DFT results

Crystal & Space group & Case & Method & net moment change [μ_B] \\
\hline
gamma-Ca$_2$SiO$_4$ & Pnma & neutral Si vacancy, in the silicon-rich limit & r2SCAN meta-GGA & 0.0 \\
calcite-type VBO$_3$ & R$\bar{3}$c & neutral B vacancy, in the boron-rich limit & r²SCAN+U & -3 \\
fresnoite-type Ba$_2$VSi$_2$O$_8$ & - & neutral Ba vacancy, in the barium-rich limit & r²SCAN+U & 0.0 \\
Ba2FeWO6 & R-3m & neutral O vacancy, site 18h at 0.16 0.84 0.46, O-rich & r²SCAN+U & 0.0 \\